Computed values

crystal  space group  system  method  effective nonlinear coefficient d_eff at 1064 nm in the optimum phase-matching direction [pm/V]  NLO FOM d²/n³ (phase-matched, 1064 nm) [pm²/V²]  orientationally averaged second-order non-linear coefficient d for a 1064 nm pump [pm/V]  maximum second-order NLO coefficient d with the second harmonic co-polarized with the 1064 nm pump [pm/V]
ordered Ga₀.₅Al₀.₅N  No. 156  wavelength: 1064  at 1064 nm, r²SCAN carried to HSE06's gap by Miller's rule  0.00  0.00  0.99  1.44
GaSbO₄  No. 113  wavelength: 1064  at 1064 nm, r²SCAN carried to HSE06's gap by Miller's rule  0.37  0.018  0.31  0.43
Sr₂BH₄I₃  No. 6  wavelength: 1064  at 1064 nm, r²SCAN carried to HSE06's gap by Miller's rule  1.70  0.529  1.21  1.82